Simulation summary

According to LC-ωPBE-D3(BJ)/SMD//B3LYP-D4 with no outer waters, the aqueous conversion of [Pb(OH)(H2O)4]⁺ (roughly square pyramidal, singlet) to [Pb(OH)(H2O)3]⁺ (seesaw, singlet) (liquid water as the balancing species) (remark: not checked against measurements) has a standard Gibbs energy change at 25 °C of -12.9 kJ mol⁻¹.

At the ωB97M-V/SMD//B3LYP-D4 with no outer waters level, the formation of [Pb(HO2)(H2O2)(OH)] and 3 H2O from [Pb(HO2)(H2O)4]⁺ and HO2⁻ in aqueous solution (ligand, in any protonation state: peroxide) (remark: this method missed its lab check; the method's mean absolute error on like measurements is 8.1 log units) shows a log K for binding at 25 °C of 11.7 and a ΔrG° at 25 °C of -66.5 kJ mol⁻¹.

At the r2SCAN+rVV10 level, HfBr4 adsorbed on α-cristobalite SiO2(101) with 4.9 single silanols per nm² (coverage 0.61 per nm², intact) shows a shortest Hf_ads–O_surf bond distance of 2.26 Å, a d_min(H···Br) for O-H···Br hydrogen bonds donated by the surface of 2.27 Å and a largest Δd(Br-Hf) on adsorption of 0.141 Å.

At the ωB97M(2)//PBE0-D3(BJ) level, the gas-phase reaction GaH2(OEt) → GaH + EtOH (remark: not checked against measurements) shows an enthalpy of reaction at 298 K of 132.9 kJ mol⁻¹.

At the ωB97M-V//ωB97X-D3(BJ) level, the gas-phase dissociation ZrCl2Br → ZrClBr + Cl (remark: not checked against measurements) shows a bond dissociation energy at 0 K of 5.26 eV.

At the rev-vdW-DF2 level, the reaction Co(iPr-dad)2(g) + 2 SiH3N(CH3)2(g) → CoSi2(s) + 2 HN(CH3)2(g) + 10/3 CH3CCH(g) + 2 CH3CN(g) + C2H4(g) + 19/3 H2(g) + N2(g) (iPr-dad: 1,4-diisopropyl-1,4-diazabutadiene) (remark: this method missed its lab check, putting depositions too far uphill) shows a reaction energy (electronic) of 9.69 eV, a Gibbs reaction energy at 200 °C, all gases at 1 bar each of -0.75 eV, a Gibbs reaction energy at 300 °C, all gases at 1 bar each of -2.62 eV and a Gibbs reaction energy at 400 °C, all gases at 1 bar each of -4.48 eV.

At the harmonic transition-state theory on r2SCAN+rVV10//rev-vdW-DF2 level, the splitting of an adsorbed O2 molecule into 2 O adatoms on O-precovered Ir(111), initial O coverage 5.8 nm⁻² (surface cell area 1.03 nm²) (remark: the same calculation in rev-vdW-DF2 missed its lab check on clean surfaces' barriers; any barrier to entering the layer is left out) shows a log₁₀ of the reaction probability per gas-surface collision at 300 °C, without blocking by the layer of 0.0.

According to scalar-relativistic r2SCAN, an isolated pair of neutral Ca and As atoms (lowest electronic state found, the interaction energy over the bare nuclei's repulsion) (remark: not checked against measurements) has a V(r)/[Z₁Z₂e²/(4πε₀r)] at a separation of 1.8 Å of 0.000640, a V(r)/[Z₁Z₂e²/(4πε₀r)] at a separation of 2 Å of 0.000110, a V(r)/[Z₁Z₂e²/(4πε₀r)] at a separation of 2.2 Å of -0.000161 and a V(r)/[Z₁Z₂e²/(4πε₀r)] at a separation of 2.4 Å of -0.000364.

At the TASK on r2SCAN geometries level, 3C-SiC (F-43m) with Ga on 0.926% of the C sites (4.5×10²⁰ cm⁻³) (periodic array of neutral dopants, at the undoped r2SCAN lattice, no spin-orbit coupling) (remark: not checked against measurements) shows an energy shift of the lowest minority-spin split CBM level relative to the undoped host of -0.042 eV, a spectral weight of the lowest component of the split conduction band minimum in the minority-spin channel of 33 %, a doping-induced energy shift of the second-lowest CBM sublevel, minority spin of 0.038 eV and a spectral weight of the second-lowest-energy component of the split conduction band minimum in the minority-spin channel of 66 %.

According to rev-vdW-DF2//r2SCAN+rVV10, a neutral Be atom on Ga's site in Ga-adatom-stabilized clean GaN(000-1)-(2×2) surface (1.05 nm² surface cell) (remark: r2SCAN+rVV10 missed its lab check; may include the trapping of the dopant's carrier; the polar slab has an unscreened field) has a segregation energy from the sixth atomic layer to an adatom's place (negative if favourable) of -1.19 eV, a segregation energy from the sixth atomic layer to the second atomic layer, negative if favourable of -0.85 eV and an E_seg, 6th → 4th layer (negative if favorable) of -0.25 eV.

At the ωB97M-V//ωB97X-D3(BJ) level, gaseous SnF2(NH2)⁺ (cation of: amidodifluorotin) (remark: a structure keeps a stray imaginary mode) shows a spin multiplicity of the ground state of 1.

At the HSE level, a V_Ga + 2H complex near the amorphous SiO2/amorphous InGaZnO4 interface (a-InGaZnO4 side of interface 1, d = 2.6 Å) (remark: one site in one model; a metastable level; includes a wider rearrangement of the stack; this method missed its lab check) shows a +3/+2 trap level above the valence band edge of amorphous InGaZnO4 of 1.39 eV.

At the r2SCAN+rVV10 level, a C atom (in C2H6Si; bonded to 3 H and Si; one of 2 alike) of reacted SiMe2Cl2 (split into C2H6Si (on Ru) and 2 × Cl (on Al and Ru)) on clean RuAl(110) slab (at a coverage of 1.00/nm²) (remark: other products may be lower) shows a r(C-H) of 1.09 Å, a r(C-Si) of 1.89 Å and a height along the surface normal, measured from the adsorbate-free slab's topmost heavy atom of 3.2 Å.

According to rev-vdW-DF2, the surface reaction CCHC(O)CHCCHC_ads → CCHCCHCO_ads + CHC_ads over Ru(0001) (remark: not checked against measurements) has a ΔE_rxn (species adsorbed separately) of 0.13 eV.

At the r2SCAN+rVV10 level, one P atom on free-standing monolayer h-BN with a divacancy (atom at the site where it lands) (remark: bonds of the sheet break open) shows a distance d from the membrane midplane of 0.00 Å, a Bader charge q on the P atom of 0.93 e, a magnetic moment in the PAW sphere of P of 0.20 μB, a smallest separation between the guest phosphorus and any nitrogen atom of the host sheet of 1.81 Å, a smallest separation between the guest phosphorus and any boron atom of the host sheet of 1.96 Å and a maximum atomic displacement Δr_max within the membrane of 0.53 Å.

According to rev-vdW-DF2//r2SCAN+rVV10, the reaction O-H* + Hf(NMe2)4 → O-Hf(NMe2)3* + HNMe2 (first ligand exchange) on TiN(111), with a full layer of O in the places of the next N, and H on one O in three (0.93 nm² surface cell) (remark: not checked against measurements; other bonds change too) has an E(separated products) − E(separated reactants) of -2.91 eV and a reaction energy excluding product desorption (separated reactants to adsorbed products) of -2.70 eV.

At the LAK ΔSCF on r2SCAN geometries level, a Ga atom (neighbours O at 1.85, 1.88, 1.89, 1.93 and 2.26 Å; nearest metal Ga at 3.08 Å; 3.48 Å from the defect) at interstitial H (charge +1; as a hydroxyl; nearest metals Ga at 2.3 Å, Ga at 2.4 Å, Zn at 2.4 Å, Ga at 2.7 Å and Ga at 2.8 Å) in amorphous oxide of Ga and Zn in the atomic ratio 5:1 (remark: not checked against measurements; a learned potential made the glass; without the cell's charged background, about 0.2 eV higher per unit of positive charge) shows a XPS chemical shift ΔEb of the Ga 2p level relative to its mean in the defect-free film of -0.09 eV.

At the RPBE//r2SCAN+rVV10 level, the reaction Ga* + F* + Htfac(g) → Ga(tfac)* + HF(g) (tfac = trifluoroacetylacetonate) at a top Ga atom (originally bonded to 3 F and 2 O) on fluorinated β-Ga2O3(010) with 11.6×10¹⁴ F/cm² (1.37 nm² surface cell) (remark: not checked against measurements; a state may be metastable; the surface is metastable, as it has a lower form) shows a ΔE_rxn for the ligand-uptake step of 0.31 eV.

At the GGA-PBEsol level, an interstitial H atom in cubic zinc telluride (in the lowest-lying minimum on its diffusion path) (remark: a rival form or path lies close; not checked against measurements) shows a relaxation volume in charge state +1 with the Fermi level at the valence band maximum of 17.6 Å³ and a relaxation volume ΔV_rel of the +1 charge state, Fermi energy at the conduction band edge of 32.6 Å³.

At the r2SCAN+rVV10 level, a shorted capacitor of polar (Pca21) ZrO2 (111) between Pt(111) electrodes (6 cation planes thick, fcc Pt strained to fit the film, abrupt single-domain model, polarization counted from cubic fluorite) (remark: not checked against measurements) shows an out-of-plane polarization at the film center normalized to the bulk value of 97 %.

At the harmonic transition-state theory on RPBE//rev-vdW-DF2 level, decomposition of adsorbed SiF3N(CH3)2 to adsorbed N(CH3)2 and adsorbed SiF3 on Co/Si-terminated CoSi(100) (remark: a lower minimum than the products' lies just after the saddle; the saddle is mainly another motion than the bond's breaking) shows a common logarithm of the rate constant of the back reaction in s⁻¹ per site, at 300 °C and unit coverages of -0.4.

At the r2SCAN+rVV10 level, the reaction C2H3O* + H2O → C2H4O + OH* at a full inhibitor layer of acetic acid (bound by AcOH → C2H3O* + O* + ½ H2; 3.9 per nm²) on bare Mo(110) (1.54 nm² cell) (remark: this method missed its lab check on layers' densities and losses) shows a barrier height measured from the adsorbed state of 0.78 eV, an apparent barrier (transition state vs. separated reactants) of 0.26 eV, a ΔEr for forming the adsorbed products from the non-interacting reactants of -0.56 eV, an E(separated products) − E(separated reactants) of 0.77 eV, a reaction energy from the separated reactants to the separated products, with the surface annealed of 0.13 eV and a reaction energy for desorption of the gaseous product of 1.33 eV.

At the r²SCAN level, a pair made of an O vacancy and N on the O site in zircon-type hafnium silicate (charge +1, atom: N with 1 Si at 1.63 Å and 2 Hf at 2.15 Å, part of the defect) shows a N Bader charge q (ground state) of -1.96 e.

According to ωB97M-V//ωB97X-D3(BJ), the ionizing collision of an electron with a free CoOF molecule producing CoO + F⁺ + 2e (remark: not checked against measurements) has a thermochemical threshold at 0 K of 22.35 eV.

According to LAK on r2SCAN geometries, an O atom (neighbours Ga at 1.81 Å (which has 3 O), Ga at 1.86 Å (4 O), Zn at 2.13 Å (4 O); 3.41 Å from the defect) at an O vacancy (charge +1; the missing O was bonded to 2 Ga and 1 Zn; nearest metals Ga at 1.8 Å, Ga at 1.8 Å, Zn at 2.1 Å, Zn at 2.9 Å and Zn at 3.6 Å) in reduced-density amorphous InGaZnO4 (ρ = 5.24 g cm⁻³) (remark: a learned potential made the glass; the structure isn't a minimum in HSE06; this form is never the stable one in HSE06) has a s-orbital spin population in the atom's PAW sphere of 0.004 electrons and an α minus β p-electron population in the atom's PAW sphere of 0.063 electrons.

According to PBE0-D3(BJ)//ωB97X-D3(BJ), the gas-phase protolysis Mo(N(CH3)2)4 + HCl → Mo(N(CH3)2)3Cl + HN(CH3)2 (remark: the same calculation in ωB97M-V missed its lab check on activation energies) has a ΔH‡(298 K) relative to separated reactants on the singlet surface of -7.1 kJ mol⁻¹.

At the HSE level, an O vacancy near the interface of SiO2 on 4H-SiC(11-20) (2.0 Å into the amorphous SiO2 from interface 1, at a site bonded to 2 Si) (remark: one site in one model) shows a total spin magnetization in charge state +2 of 0.00 μ_B and a shortest Si···Si separation across the vacancy, charge state +2 of 3.55 Å.

According to r2SCAN + Boltzmann transport with a constant mean free path, Be12 W1 (space group I4/mmm, No. 139) (geometry optimized at the r²SCAN level) (remark: not checked against measurements) has a transverse orbital magnetoresistance Δρ/ρ at Bλ = 100 T nm (averaged over three axes) of 3.3 %, a transverse orbital magnetoresistance Δρ/ρ at Bλ = 1000 T nm (averaged over three axes) of 75 %, a three-axis-averaged longitudinal orbital magnetoresistance at Bλ = 100 T·nm of 1.4 % and a three-axis-averaged longitudinal orbital magnetoresistance at Bλ = 1000 T·nm of 19 %.

At the ωB97X-D3(BJ) level, the reactant complex of the gas-phase protolysis MoO2Cl2 + (CH3)2NNH2 → MoO2(CH3N(CH3)NH)Cl + HCl (2S+1 = 1) shows a r_Mo–Cl (bond cleaved in the reaction) of 2.34 Å, a molybdenum-chlorine bond order from Mayer analysis for the bond that the reaction breaks of 0.88, a r_H–N (bond cleaved in the reaction) of 1.02 Å, a hydrogen-nitrogen bond order from Mayer analysis for the bond that the reaction breaks of 0.97, a Mo–N distance (bond formed in the reaction) of 2.32 Å and a Mo–N Mayer BO (bond made in the reaction) of 0.48.

At the transition-state theory on r2SCAN+rVV10 level, the reaction Ru(tmm)(CO)3 → Ru(tmm)(CO)2* + CO* (Ru(tmm)(CO)3 = tricarbonyl(trimethylenemethane)ruthenium) at a full inhibitor layer of aniline (bound by aniline → C6H6N* + ½ H2; 2.0 per nm²), less one molecule per cell, on bare Co(0001) slab (A = 1.47 nm², P = 10 Pa) (remark: not checked against measurements; from a constrained structure, not a true saddle; with estimated vibrations) shows a lg(r_net / s⁻¹) per site, competing pathways excluded, T = 150 °C of 4.2, a lg(r_net / s⁻¹) per site, competing pathways excluded, T = 250 °C of 4.2 and a lg(r_net / s⁻¹) per site, competing pathways excluded, T = 350 °C of 4.1.

At the r²SCAN level, an O atom (bonded to 3 In and 1 Zn; 3.79 Å from the defect) at interstitial H (charge +1; as a hydroxyl; nearest metals Zn at 2.2 Å, Zn at 2.3 Å, Zn at 2.4 Å, In at 2.8 Å and In at 2.9 Å) in a-InGaZnO (In:Ga:Zn = 5:1:6) (remark: such values missed their lab check; a learned potential made the glass) shows an electric quadrupole coupling constant C_Q of the O-17 nucleus of 3.19 MHz and a quadrupolar asymmetry of 0.77.

According to r²SCAN, an O atom (bonded to 1 In and 3 Zn; 3.68 Å from the defect) at interstitial H (charge -1; as a hydroxyl; nearest metals Zn at 2.3 Å, In at 2.5 Å, In at 2.8 Å, Zn at 2.8 Å and Ga at 3.1 Å) in a-InGaZnO (In:Ga:Zn = 1:1:2) (remark: not checked against measurements; a learned potential made the glass; it may ionize in a larger cell; metals trap two of the electrons, and in HSE06 such forms are almost never as stable as charge +1; includes a lasting rearrangement of the glass; without the cell's charged background, about 0.2 eV higher per unit of positive charge; with the core hole its sign may differ) has an initial-state O 1s binding energy relative to the average for oxygen in the defect-free film of 0.35 eV and an O 1s BE shift (initial state only, same atom, defective minus pristine) of 0.16 eV.